Calculated properties

r2SCAN+rVV10 predicts that a 2D sheet of BiSbSeTe2 (#160) (1 layer) (remark: doubtful) has an ionization potential of 5.85 eV.
DFT (PBEsol) predicts that a film, in (101) orientation, of Bi2O2Te (about 8 Å thick (on the ordered crystal's own axes), with Sb for the outermost Bi) has an ionization potential of 4.79 eV.